Simulation summary

At the CHGNet 0.3.0 (machine-learned potential) level, Y3AsSb2 (Fmmm) shows an isotropic shear modulus μ (Hill approximation) of 9.80 GPa, an isotropic Young's modulus in the Voigt–Reuss–Hill (VRH) scheme of 27.69 GPa, an elastic constant C11 of 66.82 GPa, an elastic constant C12 of 56.93 GPa, an elastic constant C13 of 35.56 GPa and an elastic constant C33 of 85.65 GPa.
According to SG4, TiSnSSe3 (Cm) (remark: doubtful) has a N(E) within ~0.4 eV of E_F of 0.325 states/eV per atom.
According to mBEEF, CaHf5Al2N2 (P-1) (far pair) has a N(E) within ~0.4 eV of E_F of 0.532 states/eV per atom.
At the LDA level, Ru substituting for Pb in PbO2 (Pnma) (1 in 8) shows a N(E) within ~0.4 eV of E_F of 0.180 states/eV per atom.
According to r2SCAN, a neutral La monovacancy (VLa) in La2IrNi4Sb3 (P-4m2) (30-atom cell) has a N(E) within ~0.4 eV of E_F of 0.907 states/eV per atom.
At the HSE06 level, TaNb9 (P4/mmm) shows a N(E) within ~0.2 eV of E_F of 1.269 states/eV per atom.
At the LDA level, Al4Se3S3 (Cm) shows an energy relative to the composition-weighted average of Al2S3 and Al2Se3 in their Cmc21 forms of 14.10 meV per atom.
At the r2SCAN+rVV10 level, the (110) surface of V5Mo3 (P4/mmm) (6.4 Å film) (remark: doubtful) shows a N(E) within ~0.2 eV of E_F of 1.059 states/eV per atom.
According to PET-OMAD-S (machine-learned potential), a neutral Ti-on-Cu antisite (TiCu) (next to 4 Co, 4 Cu and 6 Ti) in Ti4CoCu3 (I4mm) (32-atom cell, from the pure elements) has an E_f of 0.7 eV.
According to PBEsol, the (010) surface of Y2PdGe (Amm2) (5.8 Å film) has a N(E) within ~0.2 eV of E_F of 1.086 states/eV per atom.
At the r2SCAN+D3(BJ) level, a two-dimensional (2D) nanosheet of InAlS3 (Cmc21) (1 layer) shows an ionisation energy of 7.2 eV.
According to PBEsol, a (110)-oriented MgSc2Co surface (P4/mmm) (8.8 Å film) has an average nearest-neighbor distance ⟨d_NN⟩ of 2.661 angstrom, a film thickness measured between the outermost atomic centers of 6.674 angstrom and a shortest nearest-neighbor distance of 2.430 angstrom.
At the HSE06 level, Cd at the Cu position (CdCu) in Cu2GeS3 (Imm2) (1 in 10) shows a substitutional energy of 0.2 eV.
According to r2SCAN, Sc at the Nb position (ScNb) in C15 NbCr2 (1 in 8) has a unit-cell parameter a of 6.926 angstrom, an average distance from the impurity site to the 16 nearest atoms of 2.906 angstrom and a relative change in volume per atom of 0.553 %.
At the PBEsol level, Ti2TaNb8 (C2/m) (remark: without LO-TO splitting) shows a highest phonon wavenumber at q = 0 (without LO–TO splitting) of 213 1/cm.
According to HSEsol, the (10-10) surface of Au5Cu (P-62m) (4.2 Å film) has a work function of 5.4 eV.
At the r2SCAN level, Ag at the Al position (AgAl) in cubic double perovskite Sr2AlTaO6 (1 in 4) shows a unit-cell parameter a of 7.877 angstrom, an average distance from the impurity site to the 6 nearest atoms of 2.067 angstrom and a relative change in volume per atom of 3.209 %.
According to PET-MAD-S 1.6 (machine-learned potential), LiSbS (P21/m) has a formation energy from the elements of -0.8 eV atom⁻¹.
According to LDA, a two-dimensional (2D) nanosheet of InSe2 (C2/m) (1 layer) has an electron affinity χ of 5.0 eV.
At the r2SCAN level, the (11-20) surface of ScNbN2 (P63/mmc) (6.1 Å film) shows a specific surface energy of 3.0 J m-2.
According to LDA, the (110) surface of WMoAl2 (P4mm) (6.8 Å film) has a work function of 4.8 eV.
According to HSE06, Ag12SiGeS2O16 (I-4m2) has a calculated E_gap of 0.9 eV.
At the TASK level, the (11-20) surface of Cs2LiIrBr6 (P-3m1) (7.4 Å film) shows an electron affinity χ of 2.8 eV.
According to MACE-MPA-0 (machine-learned potential), U3ReO12 (Im-3m) (remark: doubtful: the cell and its end members may not have kept one structure) has an energy relative to the composition-weighted average of UO3 and ReO3 in their Pm-3m forms of 41.19 meV per atom.